Calculated properties

We ran CCSD(T)//ωB97X-D3(BJ) on the gas-phase dissociative ionization e⁻ + Hf(NMe2) → Hf + NMe2⁺ (rearranged) + 2 e⁻ (remark: not checked against measurements; an atom's spin-orbit lowering may be too small) and found that its thermochemical onset at 0 K is 9.75 eV.
When the gas-phase dissociative electron attachment e⁻ + Sb(NHMe)3 → Sb(NHMe)2 + NHMe⁻ is calculated with B2GP-PLYP-D3(BJ)//ωB97X-D3(BJ) (remark: not checked against measurements), the thermochemical onset at 0 K is 2.25 eV.
When the gas-phase dissociative ionization e⁻ + SeMe(NHtBu) → SeMe + NHtBu⁺ (rearranged) + 2 e⁻ is calculated with PBE0-D3(BJ)//ωB97X-D3(BJ) (remark: not checked against measurements), the thermochemical onset at 0 K is 7.17 eV.
We ran PBE0-D3(BJ)//ωB97X-D3(BJ) on the gas-phase dissociative electron attachment e⁻ + YCl2(NHtBu) → YCl2 + NHtBu⁻ (remark: not checked against measurements) and found that its thermochemical onset at 0 K is 3.38 eV.
We ran CCSD(T)//ωB97X-D3(BJ) on the gas-phase dissociative electron attachment e⁻ + SiBr(NMe2)2 → SiBr(NMe2) + NMe2⁻ (remark: not checked against measurements) and found that its thermochemical onset at 0 K is 1.46 eV.
When the gas-phase dissociative electron attachment e⁻ + Cu(acac)(NH3) → Cu(NH3)⁻ (as loosely held pieces) + acac (acac: acetylacetonato) is calculated with PBE0-D3(BJ)//ωB97X-D3(BJ) (remark: not checked against measurements), the thermochemical onset at 0 K is 3.08 eV.
We ran ωB97M-V//ωB97X-D3(BJ) on the gas-phase dissociative electron attachment e⁻ + In(OH)(Me-amd)2 → In(Me-amd)2 + OH⁻ (Me-amd: N,N'-dimethylacetamidinato) (remark: not checked against measurements) and found that its thermochemical onset at 0 K is 2.24 eV.
When the reaction Fe(CO)4(N2)(g) + e⁻ → Fe(CO)4⁻(g) + N2⁺(g) + e⁻ is calculated with ωB97M-V//ωB97X-D3(BJ) (remark: not checked against measurements; the double hybrid and the other functionals disagree), the thermochemical onset at 0 K is 14.39 eV.